r²SCAN run on Au3MgZr2 (P4/mmm) finished: average Bader volume per Mg atom = 5.7 Å³, average Bader volume per Zr atom = 14.8 Å³, average Bader volume per Au atom = 26.2 Å³
r²SCAN run on AlIrTiV (F-43m) finished: band gap pressure coefficient = -8.2 meV/GPa, computed change in band gap per unit volumetric strain = 1.57 eV, computed direct band gap deformation potential ∂E_g,dir/∂ln V = 1.59 eV, log-log slope of magnetic moment versus volume = 0.28, bulk modulus = 193 GPa
r2SCAN+rVV10 run on Br8Ga2Mg3 (C2/m) finished: d_NN(Mg–Br) = 2.64 Å, d_NN(Ga–Br) = 2.96 Å
r²SCAN run on LaNaO8Se2 (P-1) finished: density of states effective mass for electrons = 0.63 m_0, effective DOS N_c (T = 300 K) = 1.3e+19 cm^-3, energy difference between the first and second conduction bands = 0.57 eV, hole effective mass m_p* = 5.4 m_0, m_h* (DOS) = 5.9 m_0, valence band effective density of states N_v at 300 K = 3.6e+20 cm^-3
r2SCAN+rVV10 run on AgAuCs4I2 (P2/m) finished: mean Bader charge on cesium atoms = 0.78 e, mean Bader charge on silver atoms = -0.71 e, mean Bader charge on gold atoms = -0.80 e, mean Bader charge on iodine atoms = -0.81 e
r²SCAN run on CSe2Ti6 (C2/m) finished: computed E_g = 0.0 eV
r2SCAN+rVV10 run on BiGaIn2Se6 (C2/c) finished: conduction-band effective mass = 0.46 m_0
r2SCAN+U run on Ac3Cr2LiO9 (C2) finished: stiffness matrix element C11 = 298 GPa, stiffness matrix element C12 = 99.1 GPa, stiffness matrix element C13 = 89.3 GPa, stiffness matrix element C22 = 291 GPa, stiffness matrix element C23 = 89.3 GPa, stiffness matrix element C33 = 306 GPa
r2SCAN+rVV10 run on K2TcCl6 (potassium hexachlorotechnetate) (Fm-3m) finished: net magnetization = 0.0 Bohr magnetons per atom
r²SCAN run on V4FeGe3 (I4/mcm) finished: average Bader volume per V atom = 11.2 Å³, average Bader volume per Fe atom = 12.1 Å³, average Bader volume per Ge atom = 17.9 Å³
r²SCAN run on Ga5YZn (P4/mmm) finished: Ga 4p orbital occupancy per atom = 2.1, E_F-referenced center of mass of the occupied Ga 4p partial DOS = -3.68 eV
r2SCAN+U run on F6MnRb2Sb (I4/mmm) finished: d_NN(Mn–F) = 2.03 Å, d_NN(Sb–F) = 2.18 Å, d_NN(Rb–F) = 3.09 Å